DFT results

## cubic Sn₃P₄ (P4̄3m)
mBJ results
calculated smallest direct gap: 1.359 eV

## monoclinic C₁₀H₆B₂F₄N₄ (C2/m), at a pressure of 2 GPa
r²SCAN+rVV10 results
calculated smallest direct gap: 3.962 eV

## trigonal CdZn₅Se₄Te₂ (P31m), keeping the MgZn₅Se₄Te₂ lattice
HSE06 results
calculated smallest direct gap: 1.928 eV

## Fr2PtH4 (I4/mmm)
r2SCAN results
calculated smallest direct gap: 2.752 eV

## orthorhombic B₄N₃P (Amm2)
HSE03 results
calculated smallest direct gap: 1.202 eV

## orthorhombic Tl₂PdF₃Br (Amm2), +4.5% shear, axes [001] and [100]
PBEsol results
calculated smallest direct gap: 1.140 eV

## beta-TeO₃, -2.4% [0001] uniaxial strain, lateral dimensions fixed
LDA results
calculated smallest direct gap: 1.772 eV

## trigonal SrBi₂O₆ (P3̄1m), at a pressure of 2.5 GPa
SCAN results
calculated smallest direct gap: 2.189 eV